DFT results

## ordered Mg0.5Hg0.25Cd0.25 [Pmm2, orthorhombic]
r2SCAN meta-GGA results
ρ_calc: 7.27 g/cm³
energy relative to the most stable decomposition products: 9 meV per atom
E_coh: 1.40 eV atom⁻¹
density of states at the Fermi level: 0.29 per eV per atom

## LiAl3 [P4/mmm]
r2SCAN meta-GGA results
magnetic moment per atom: 0.00 Bohr magnetons per atom

## Ga1 Ge2 Hf3 Tc3 [P-62m, hexagonal]
r2SCAN meta-GGA results
calculated E_gap: 0.00 eV

## Ag1 Bi1 O6 Ti2 [Cm, monoclinic], gap: HSE06, wavelength: 1550, thickness: 500
r2SCAN with independent particles and HSE06's gap results
polarization-dependent absorption edge shift: 0.31 eV
absorption coefficient at 1550 nm: 0.00 per μm
electronic contribution to the relative permittivity at the independent-particle level: 5.64
V-number: 19.8

## Cs2Na3(CN2)2(N3) [Fmm2]
DFT (PBEsol) results
magnetic moment per atom: 0.00 Bohr magnetons per atom

## Ba2 O4 Rh1 [I4/mmm, tetragonal], double counting: following, kelvin: 600
PBEsol+DMFT at 600 K, paramagnetic results
DMFT gap in the paramagnetic phase: 0.0 eV
DMFT quasiparticle mass enhancement m*/m_b: 1.5
Sommerfeld coefficient γ per formula unit from DMFT: 19.4 mJ/(mol K²)
largest long-lived local moment along one axis in paramagnetic DMFT: 0.4 Bohr magnetons
largest instantaneous local magnetic moment along one axis from DMFT: 1.37 Bohr magnetons

## Ag2 Lu1 [P6_222, hexagonal]
r2SCAN meta-GGA results
ρ_calc: 10.54 g/cm³
energy relative to the most stable decomposition products: 96 meV per atom
E_coh: 3.57 eV atom⁻¹
density of states at the Fermi level: 0.61 per eV per atom

## O4 Rb3 Ta1 [P2_13, cubic]
r2SCAN+rVV10 results
remark: without LO-TO splitting
highest optical phonon frequency at Γ: 857 cm^-1

## Ca2 Na1 [I4/mmm, tetragonal]
r2SCAN meta-GGA results
mean atomic volume: 41.0 Å³ per atom

## fluorite-type platinum dialuminide
r2SCAN meta-GGA results
electrical resistivity due to phonon scattering at 300 K in the direction of highest conductivity, calculated with r²SCAN: 6.92 μΩ-cm
r2SCAN electrical resistivity anisotropy ratio (max/min): 1
phonon-limited electrical resistivity at 77 K from the Ziman formula: 1.00 μΩ-cm
phonon-limited temperature coefficient of resistivity α (r2SCAN, 300 K): 0.38 % per K
electron transport lifetime τ_tr at 300 K (Drude model, r2SCAN): 10.6 fs
r2SCAN plasma frequency: 8.17 eV

## Li2HgCd [Fm-3m]
r2SCAN meta-GGA results
magnetic moment per atom: 0.00 Bohr magnetons per atom

## HgSb2S4 [C2/m]
r2SCAN+rVV10 results
ρ_calc: 5.41 g/cm³
energy relative to the most stable decomposition products: 24 meV per atom
E_coh: 2.94 eV atom⁻¹